At the PBE0 level, Ba1 I2 P1 Sc1 in P-6m2 (under 6 GPa pressure) shows a calculated band gap of 1.88 eV.
At the DFT-HSE06 level, Ga4Se3S in P3m1 shows a calculated band gap of 1.84 eV.
At the PBEsol+D3 level, ordered Cd0.375Zn0.625S in P3m1 shows a calculated band gap of 1.12 eV.
According to DFT-PBEsol, ordered Ge0.25Si0.75O2 in C2 (under 8 GPa pressure) has a calculated band gap of 4.74 eV.
According to r2SCAN+D3(BJ), an ultrathin sheet of In3 S1 Se2 has a calculated band gap of 2.00 eV.
According to PBE+D3(BJ), ordered InSe0.75S0.25 in P3m1 (P3m1 chemical order, 17% hetero-pairs) has a calculated band gap of 0.40 eV.
At the DFT (LDA) level, delta-HfN (+1% (001) biaxial strain) shows a calculated band gap of 0.00 eV. When unstrained HfN (Fm-3m) is measured, the band gap is 0 eV (a metal, no gap).
According to GW (G₀W₀@PBE), Cd1 Se3 Zn2 in P3m1 (remark: doubtful: differences from other cells or methods may come from unequal k-meshes, smearings or other settings) has a calculated band gap of 1.44 eV.
According to GW (G₀W₀@PBE), As1 B3 P2 in I-4m2 (uniaxial [100] strain of +1%, laterally clamped) has a calculated band gap of 1.74 eV.
According to DFT-PBEsol, Cd4ZnSe5 in I-4m2 (+0.8% uniaxial strain along [001]) has a calculated band gap of 0.53 eV.
According to DFT-PBE, Br1 Cs1 F2 Tl1 in Imm2 has a calculated band gap of 2.34 eV.
According to DFT-HSE06, Hf2 N2 O1 in Imm2 has a calculated band gap of 3.98 eV.
According to revPBE, Al1 Au1 Se1 Te1 in P4/nmm has a calculated band gap of 0.00 eV.
According to HSE06@PBE, ordered Sn1.5Ge1.5N4 in R3 (-1.6% (0001) biaxial strain) has a calculated band gap of 2.00 eV.
At the DFT (LDA) level, Mo1 N2 Ta1 in P-6m2 shows a calculated band gap of 0.00 eV.
According to revPBE, Mg3ZnO4 in Pm-3m has a calculated band gap of 2.22 eV.